Ce$_{2}$GeCl$_{2}$ (#164) by rev-vdW-DF2+SOC → largest atomic spin magnetic moment 0.790 Bohr magnetons, magnitude of the largest atomic orbital magnetic moment 0.676 Bohr magnetons
BaIrSbO6 (P312), (11-20) surface, 8.0 Å film by HSE06 → largest atomic spin magnetic moment 0.594 Bohr magnetons